{"formula": "Mo2TaVW4", "sg": "P-4m2, #115", "xc": "r2SCAN+rVV10", "calculated electronic band gap [eV]": 0.00}
{"formula": "In2Ir (101)", "sg": "I4/mcm, #140", "case": "6.4 Å thick", "xc": "HSE06", "density of states within about 0.2 eV of the Fermi energy [states/eV per atom]": 0.392}